Calculated properties

With r2SCAN, we obtain for K2VCl3F (#71) (remark: not the ground state) a formation energy of -2.3 eV/atom.
With rev-vdW-DF2, we obtain for Re2SSe2Te (#2) (remark: doubtful: it includes the strain energy of another functional's geometry) a formation energy of -0.3 eV/atom.